| compound | symmetry | system | method | remark | result |
|---|---|---|---|---|---|
| NaZnAs | P4/nmm | (001) surface | DFT-r2SCAN | on (001), next to As | E$_a$(H$_2$(g) dissociative adsorption, r2SCAN) 3.005 eV; dissociative chemisorption energy of H$_2$ with fragments on neighbouring sites at the r²SCAN level 1.78 eV; r²SCAN transition state energy for dissociative chemisorption of H$_2$ 3.01 eV |
| ZnAl$_2$GeN$_4$ | Pmn2$_1$ | (010) slab | DFT-r2SCAN | on (010), with the saddle 0.09 eV below the gas | E$_a$(H$_2$(g) dissociative adsorption, r2SCAN) 0 eV |
| Nb$_5$B$_6$ | Cmmm | (010) slab | DFT-r2SCAN | on the first side of (010), nearest to Nb | E$_a$(H$_2$(g) dissociative adsorption, r2SCAN) 0.004 eV |
| Zr4AlN2 | P63/mmc | (0001) surface | DFT-r2SCAN | on (0001), with the saddle 0.36 eV below the gas | E$_a$(H$_2$(g) dissociative adsorption, r2SCAN) 0 eV |
| ScNbO$_2$ | P2$_1$/m | (001) slab | DFT-r2SCAN | on the Nb side of (001), with the saddle 0.69 eV below the gas | E$_a$(H$_2$(g) dissociative adsorption, r2SCAN) 0 eV |
| SrMg$_9$In$_3$ | C2/m | (11$\bar{1}$) slab | DFT-r2SCAN | on the second side of (11−1), nearest to Mg | E$_a$(H$_2$(g) dissociative adsorption, r2SCAN) 0.487 eV; r²SCAN transition state energy for dissociative chemisorption of H$_2$ 0.49 eV |
| Ga$_2$TeSe$_2$ | I4$_1$md | (110) slab | DFT-r2SCAN | on (110), next to Ga and Se | E$_a$(H$_2$(g) dissociative adsorption, r2SCAN) 0.92 eV; r²SCAN transition state energy for dissociative chemisorption of H$_2$ 0.92 eV; dissociative chemisorption energy of H$_2$ with fragments on neighbouring sites at the r²SCAN level 0.13 eV |
| Sc$_3$SiSe$_2$ | Immm | (010) slab | DFT-r2SCAN | on (010), next to Sc and Si | E$_a$(H$_2$(g) dissociative adsorption, r2SCAN) 0.557 eV; H$_2$ dissociation barrier relative to the adsorbed molecule at the r2SCAN level 0.74 eV; r²SCAN transition state energy for dissociative chemisorption of H$_2$ 0.56 eV; dissociative chemisorption energy of H$_2$ with fragments on neighbouring sites at the r²SCAN level 0.49 eV |